{"compound": "InGa4Al2As7", "space_group": "R3m", "method": "PET-OMat-S (machine-learned potential)", "lowest optical phonon at the zone centre (negative if imaginary) [cm⁻¹]": 31.65, "mean lattice thermal conductivity at 300 K [W/(m K)]": 16.18, "lattice thermal conductivity across the c axis at 300 K [W/(m K)]": 18.96, "lattice thermal conductivity along the c axis at 300 K [W/(m K)]": 10.64, "mean lattice thermal conductivity at 300 K with a single isotope of each element [W/(m K)]": 16.33}
{"compound": "Ir2MgTa", "space_group": "I4/mmm", "method": "PET-OMat-S (machine-learned potential)", "lowest optical phonon at the zone centre (negative if imaginary) [cm⁻¹]": 115.3}
{"compound": "Al3MnRh2", "space_group": "P4/mmm", "system": "+3% biaxial strain in (110), no Poisson relaxation", "method": "MACE-MPA-0 (machine-learned potential)", "lowest optical phonon at the zone centre (negative if imaginary) [cm⁻¹]": 79.65}
{"compound": "Fe2ILiO6", "space_group": "R3", "system": "fixed LiNi2IO6 cell", "method": "DFT (PBEsol)", "lowest optical phonon at the zone centre (negative if imaginary) [cm⁻¹]": 132.1}